First-principles data

| compound | symmetry | functional | result |
|---|---|---|---|
| Na2TiCl4 | Pbam, no. 55 | r2SCAN+U | effective mass of electrons along the crystallographic c axis 11 m_0 |
| Ti3V2Ga3 | P63/mcm, no. 193 | r²SCAN | density of states at the Fermi level 0.36 per eV per atom |
| ScRuIn5 | P4/mmm, no. 123 | r²SCAN | V_zz at the Sc nucleus -0.81 ×10²¹ V/m²; η_Q(Sc) 0.00; Sc quadrupolar coupling constant C_Q (absolute value) 4.30 MHz; position of the highest-frequency peak in the scandium NQR spectrum 0.922 MHz; V_zz at the Ru nucleus 1.98 ×10²¹ V/m²; η_Q(Ru) 0.00 |
| ordered Pd2Sb0.5As0.5 | Cmc21, no. 36 | r²SCAN | plasma energy ħω_p 3.29 eV; root-mean-square Fermi velocity 5.14 ×10⁵ m/s; ρ_0 × λ 24.2 ×10⁻¹⁶ Ω m²; minimum plasma frequency 3.25 eV; ħω_p (max) 3.33 eV; resistivity × MFP along the best axis 23.4 ×10⁻¹⁶ Ω m² |
| Ag4ZrSe4 | I-42m, no. 121 | r2SCAN+rVV10 | E above hull 80 meV/atom; cohesive energy 3.80 eV/atom; density ρ 6.06 g cm⁻³ |
| C10H12O2 | P-1, no. 2 | r2SCAN+rVV10 | average Bader volume per C atom 10.4 Å³; average Bader volume per H atom 5.8 Å³; average Bader volume per O atom 15.3 Å³ |
| Tl2BaSnTe4 | I-42m, no. 121 | r2SCAN + spin-orbit coupling | electronic band gap at the r2SCAN+SOC level 0.51 eV |
| Li4NiFeO6 | C2, no. 5 | r2SCAN+U | V_zz at the Ni nucleus -0.63 ×10²¹ V/m²; η_Q(Ni) 0.96; Ni quadrupolar coupling constant C_Q (absolute value) 2.45 MHz; position of the highest-frequency peak in the nickel NQR spectrum 1.40 MHz; V_zz at the Fe nucleus 15.7 ×10²¹ V/m²; η_Q(Fe) 0.65 |